Computed values

## Al(C$_{2}$H$_{5}$)$_{3}$I adsorbate on the aluminum-terminated (001) face of θ-CuAl$_{2}$
rev-vdW-DF2 results
remark: this method missed its lab check
formation energy relative to Al(s), CH$_{4}$(g), HI(g) and H$_{2}$(g): 1.61 eV

## SiI2 adsorbed on Si-terminated CoSi2(111)
optB88-vdW//rev-vdW-DF2 results
remark: the same calculation in rev-vdW-DF2 missed its lab check
ΔE$_{ads}$ (negative for stable adsorption): -2.39 eV
formation energy relative to HI(g), SiH$_{4}$(g) and H$_{2}$(g): -2.52 eV

## gas-phase dissociation SeHPh⁺ → SeH⁺ + Ph
ωB97M-V//ωB97X-D3(BJ) results
remark: not checked against measurements
D(0 K): 4.81 eV

## zinc-blende GaAs (space group F-43m), C on As's site next to a vacancy of As, charge +2, atom: Ga with 1 C at 1.98 Å and 2 As at 2.46 Å, 2.0 Å from the defect
PBEsol ΔSCF on r2SCAN geometries results
remark: such values missed their lab check, which had only other elements; one k-point can split like atoms by about 0.3 eV
binding-energy shift of the Ga 2p photoemission peak from its position in the defect-free material: 0.79 eV

## the product complex of the gas-phase protolysis Ru(dmpd)2 + HCl → Ru(dmpd)Cl + Hdmpd, singlet; Hdmpd: 2,4-dimethyl-1,3-pentadiene, dmpd: 2,4-dimethylpentadienyl
ωB97X-D3(BJ) results
length of the Ru–C bond that is cleaved in the reaction: 2.16 Å
Mayer bond order of the reaction's scissile Ru–C bond: 2.24
length of the H–Cl bond that is cleaved in the reaction: 2.58 Å
Mayer bond order of the reaction's scissile H–Cl bond: 0.00
Ru-Cl bond distance (bond that forms during the reaction): 2.40 Å
Ru-Cl MBO (bond formed on reaction): 0.86

## the reaction SiF3* → SiF2* + F* on Rh(211)
rev-vdW-DF2 results
remark: not checked against measurements
reaction energy with each species adsorbed separately: 0.36 eV

## gas-phase DEA reaction SiHFCl$_{2}$ + e⁻ → SiFCl$_{2}$⁻ + H
CCSD(T)//ωB97X-D3(BJ) results
remark: not checked against measurements
thermochemical threshold at 0 K: 1.26 eV

## cubic AsB (space group F$\bar{4}$3m), $\mathrm{C_{B}}$ defect, charge +1, no free-carrier scattering, 1e20 defects/cm³
PBEsol (partly with r2SCAN force constants) + T-matrix and Boltzmann transport results
remark: the same calculation in r2SCAN missed its lab check on dopants that give free carriers
lattice thermal conductivity reduction at 300 K: 46 %
1/κ$_{defective}$ − 1/κ$_{pristine}$ at 300 K: 0.69 m K/kW

## monoclinic ZrO2 (space group P21/c), Ge on Zr's site, charge -1, spin 1/2, about C1 symmetry, nucleus: O with 1 Ge at 1.84 Å and 2 Zr at 2.07 to 2.17 Å, 1.84 Å from the atom with the most spin
PBEsol on HSE06 geometries results
remark: this charge is never the stable one
isotropic hyperfine interaction with the oxygen-17 nucleus: -42.8 MHz
b(¹⁷O) in A∥ = a + 2b: -12.7 MHz
e²qQ/h for ¹⁷O: -3.60 MHz
net spin within the atom's Voronoi cell: 0.078 electrons

## β-Si3N4(0001) with 6.0 NH2 and 6.0 NH per nm², etch step (*N)2(*NH)SiCl + HF(g) → (*N)2(*NH)SiF + HCl(g) (HF replacing Cl), 1.50 nm² cell
r2SCAN+rVV10 results
remark: so low a frequency is only rough
lower bound on the imaginary frequency of the transition state: 102 cm^-1

## baddeleyite-type HfO$_{2}$, nearest-neighbor $\mathrm{N_{O}}$–$\mathrm{In_{Hf}}$ pair, charge +3, at a 3-fold site of O, C1 symmetry, atom: the defect's N, with 2 O and 2 Hf as neighbours
DFT-r2SCAN results
Einstein frequency along the stiffest axis (all other atoms fixed): 907 cm^-1
ν̃_E (intermediate-stiffness axis, all other atoms fixed): 744 cm^-1
lowest principal Einstein frequency of the atom with the rest of the lattice held fixed: 316 cm^-1

## diamond cubic Si (space group Fd$\bar{3}$m), nearest-neighbor $\mathrm{F_{i}}$–$\mathrm{S_{Si}}$ pair, charge +1
DFT-r2SCAN results
remark: such values missed their lab check; one k-point can split like atoms by about 0.3 eV; the frozen core may make Si's shifts 10 to 20% too large
Si 2p ΔBE (initial state, defective minus perfect crystal, 2-atom average at 2.4 Å from the defect center): 1.09 eV
initial-state ΔBE(Si 2p) vs. defect-free crystal (single atom at r = 2.5 Å from defect center): 1.08 eV
initial-state ΔBE(Si 2p) vs. defect-free crystal (single atom at r = 2.8 Å from defect center): 0.82 eV
Si 2p ΔBE (initial state, defective minus perfect crystal, 5-atom average at 3.8 Å from the defect center): 0.43 eV
average initial-state Si 2p core-level shift (CLS, binding-energy scale) from pristine bulk for 3 atoms in the shell 4.0 Å from the defect center, lower in value of the shell's 2 environments: 0.09 eV
initial-state ΔE$_{B}$(Si 2p) w.r.t. perfect crystal (avg. of 3 atoms at r = 4.0 Å from defect center, higher-valued of 2 site types at this r): 0.23 eV

## isolated system of one neutral niobium atom and one neutral xenon atom, lowest electronic state found, relative to the separate atoms
scalar-relativistic LDA results
remark: not checked against measurements
E$_{int}$ at R = 2.4 Å: 0.227 eV
E$_{int}$ at R = 2.6 Å: -0.311 eV
E$_{int}$ at R = 2.8 Å: -0.435 eV
E$_{int}$ at R = 3 Å: -0.400 eV

## Mo(CH$_{2}$CHCH$_{2}$)$_{4}$(g) + 2 CH$_{3}$OH(g) → Mo(s) + 4 CH$_{3}$CHCH$_{2}$(g) + 2 HCHO(g)
RPBE//rev-vdW-DF2 results
remark: this method missed its lab check, putting depositions too far uphill
ZPE-uncorrected reaction energy (electronic energies only): -1.20 eV
Δ$_{r}$G at 200 °C, p$_{i}$ = 1 bar for every gas: -4.37 eV
Δ$_{r}$G at 300 °C, p$_{i}$ = 1 bar for every gas: -4.97 eV
Δ$_{r}$G at 400 °C, p$_{i}$ = 1 bar for every gas: -5.55 eV

## 6-atom tungsten nucleus on the clean α-MoO$_{3}$(010) surface, lowest flat-lying form
r2SCAN+rVV10 results
remark: the flat form may be barely stable, or a saddle; the flat form isn't level
shortest W-W distance in the cluster: 2.53 Å
distance to the nearest surface O atom: 1.87 Å
Q$_{Bader}$ of the cluster: 6.31 e
m$_{s}$ of the cluster (Hirshfeld, net): 0.6 μB
adhesion energy of the cluster to the support, without cluster relaxation energy (positive = attractive): 20.77 eV

## HF adsorbed on Cl-terminated Ge(111), with one Cl on each top Ge atom, coverage 0.80 per nm², intact
RPBE-D3//r2SCAN+rVV10 results
remark: not checked against measurements
binding energy to the surface (negative if bound): -0.14 eV

## aqueous reaction with reactants H$_{2}$O$_{2}$ and Si(OH)$_{3}$(SnH$_{3}$) and products H$_{2}$O and Si(OH)$_{3}$(OSnH$_{3}$), undissociated molecules at 1 mol/L in pure water, no explicit solvent
LC-ωPBE-D3(BJ)/SMD//B3LYP-D4 results
remark: checked against only a few measurements
reaction free energy at 25 °C: -464.8 kJ/mol

## Ag$_{5}$O$_{6}$Pb$_{2}$ (space group P$\bar{3}$1m), r2SCAN structure
DFT-PBEsol results
⟨v$_{F}$⟩: 5.45 ×10⁵ m/s

## MnP-type NiSi, vacancy-assisted diffusion of substitutional Co on Ni sites, path: the lowest for long-range travel along one line
DFT-PBEsol results
remark: a rival form or path lies close; not checked against measurements
lowest eigenvalue of the saddle-point elastic dipole tensor relative to the orientation-averaged ground state (positive for lattice expansion): -4.0 eV
middle eigenvalue of ΔP = P$_{saddle}$ − ⟨P$_{ground}$ state⟩, with ⟨ ⟩ the average over orientations (positive for lattice expansion): 0.0 eV
ΔP$_{max}$, largest principal elastic dipole of the transition state after subtracting the orientation-averaged ground-state dipole (positive for dilatation of the crystal): 10.7 eV

## polar orthorhombic ZrO$_{2}$ whose cation sites are 6.25% Al and 3.12% Si, with 1.56% of the O sites vacant to compensate, stress-free, one quasi-random Zr29Al2SiO63 cell, single domain, axis 1 the long one and 3 along the polarization as counted from fluorite
DFT-PBEsol results
remark: not checked against measurements; the polar phase is strongly distorted
piezoelectric coefficient d$_{33}$: -2.6 pm/V
piezoelectric coefficient d$_{31}$: -0.5 pm/V
piezoelectric coefficient d$_{32}$: -4.1 pm/V
piezoelectric coefficient d$_{15}$: -9.3 pm/V
piezoelectric coefficient d$_{24}$: 15.4 pm/V
substrate-clamped piezoelectric response d33,f along c: -4.38 pm/V

## In-Ga-Zn oxide (amorphous, 1:3:6 metal atomic ratio), O atom (neighbours Ga at 1.84 Å (which has 4 O), Ga at 1.90 Å (4 O), Zn at 2.12 Å (4 O)), defect-free, quenched sample 2
DFT-r2SCAN results
remark: not checked against measurements; a learned potential made the glass
initial-state O 1s core-level binding energy shift relative to the O average in the defect-free film: 0.41 eV

## alpha-AlF$_{3}$ (space group R$\bar{3}$c), $\mathrm{Ta_{Al}}$ defect
DD-RSH-CAM results
zero-phonon line for electron capture in charge state +2: 8.15 eV
relaxation energy for electron capture in charge state +2: 1.77 eV
average vibrational quantum for electron capture by a centre of charge +2: 92 meV
Huang–Rhys factor S (lower bound, electron capture, q = +2): 19.1
classical electron capture barrier for charge state +2: 5.75 eV
emission peak energy for radiative electron capture in charge state +2: 6.38 eV

## I2 stacking fault on (0001) in a random wurtzite Ga0.5In0.5N alloy, without segregation
HSE06 on r2SCAN geometries results
remark: the same calculation in r2SCAN missed its lab check; probably too high, by a chance of its cells
SFE: 94.4 mJ/m²

## gas-phase reaction SnMe3(OiPr) → SnHMe3 + Me2CO
transition-state theory on r2SCAN-D4//PBE0-D3(BJ) results
remark: not checked against measurements
log10 of the high-pressure-limit unimolecular rate constant k∞ in s⁻¹ at 200 °C: -7.2
log10 of the high-pressure-limit unimolecular rate constant k∞ in s⁻¹ at 300 °C: -3.7
log10 of the high-pressure-limit unimolecular rate constant k∞ in s⁻¹ at 400 °C: -1.2

## hydroxylated α-Al$_{2}$O$_{3}$(0001) termination with 15.3 μ-OH/nm², surface O atom (bonded to H and 2 Al, and to Zr of the adsorbate; donating 2 H bonds to O; level with the adsorbate-free surface's top heavy atom; one of 2 alike) beside the adsorbed product of the step O-H* + ZrCl4 → O-ZrCl3* + HCl, coverage 0.73 per nm²
PBEsol ΔSCF on r2SCAN+rVV10 geometries results
remark: its lab check passed, but had no case like this; the product may have lower forms
oxygen 1s ionisation energy referred to the adsorbate-free surface's vacuum level after calibration against a single measured line: 535.90 eV
ΔBE(O 1s) vs. the substrate peak: 1.56 eV

## NH adsorbed on Si0.5Ge0.5(100)-(2×1), with one H on each dimer atom, coverage 0.82 per nm², reacted: NH2 (with H from the surface, on Si)
r2SCAN+rVV10 results
remark: not checked against measurements; one random arrangement of the alloy; other products may be lower
energy change on reactive adsorption of the gas-phase molecule (negative if exothermic): -4.71 eV

## gaseous TiF(OH), name: fluoro(hydroxo)titanium
ωB97M-V//ωB97X-D3(BJ) results
ground-state 2S + 1 value: 3

## isolated system of one neutral chromium atom and one neutral zirconium atom, lowest electronic state found, classical scattering by the repulsive part of the potential, by centre-of-mass energy
scalar-relativistic MP2 results
remark: not checked against measurements; less sure, as one determinant describes the pair poorly; far from CCSD(T), as second order isn't enough
cross section for momentum transfer at an energy of 100 eV: 3.56 Å²
cross section for momentum transfer at an energy of 300 eV: 2.35 Å²
cross section for momentum transfer at an energy of 1000 eV: 1.33 Å²
cross section for momentum transfer at an energy of 3000 eV: 0.674 Å²

## interstitial O$_{2}$ molecule in amorphous In-Ga-Zn oxide (In:Ga:Zn = 2:1:2), at a site beside a void where it rests at charge 0 as a triplet O2 molecule, with O bonded to Zn at 2.35 Å, and O bonded to In at 2.56 Å
DD-PBE0 results
remark: a learned potential made the glass; not checked against measurements, and a related check on crystals missed; one site in one model
(0/−2) thermodynamic transition level below the conduction band edge: 0.87 eV
(0/−1) thermodynamic transition level below the conduction band edge: 0.95 eV
(−1/−2) thermodynamic transition level below the conduction band edge: 0.78 eV

## tetragonal (P42/nmc) phase of Hf$_{0.5}$Zr$_{0.5}$O$_{2}$ doped with La on 12.5% of cation sites, with 3.12% of the O sites vacant for charge compensation, stress-free, one quasi-random Hf14Zr14La4O62 cell
HSE06 on r2SCAN+rVV10 geometries results
remark: the same calculation in r2SCAN+rVV10 missed its lab check; the tetragonal cell is distorted, and is tetragonal only on average
total energy difference with respect to the polar Pca2_1 polymorph: -27.5 meV per formula unit

## gaseous Co(allyl)(CO)3, name: (allyl)tricarbonylcobalt
r2SCAN-D4//ωB97X-D3(BJ) results
remark: not checked against measurements; the double hybrid and the other functionals disagree
ionisation energy (vertical): 7.91 eV
adiabatic ionisation potential (AIP): 7.49 eV
adiabatic EA with rearrangement of the anion: 0.98 eV

## polar Pca2₁ ZrO$_{2}$ containing Ca on 3.12% of cation sites together with compensating O-site vacancies on 1.56% of O sites, (001) film at -1% biaxial strain, one quasi-random Zr31CaO63 cell, uniform polarization reversal with oxygen crossing the cation planes, through Pbcm
DFT-r2SCAN results
remark: the same calculation in r2SCAN+rVV10 missed its lab check; real films switch at far lower fields
intrinsic switching field from the maximum slope of the energy path, forward: 15.7 MV/cm
ideal coercive field from the steepest point of the switching energy profile, backward: 15.6 MV/cm